Simulation summary

r²SCAN gives Zr2CrNiIr2Al2 (P-4m2) a plasma frequency of 2.85 eV, a rms Fermi velocity of 5.17 ×10⁵ m/s, a resistivity times mean free path of 33.6 ×10⁻¹⁶ Ω m², a lowest plasma frequency of 0.66 eV, a highest plasma frequency of 4.85 eV and a resistivity times mean free path along best axis of 12.0 ×10⁻¹⁶ Ω m².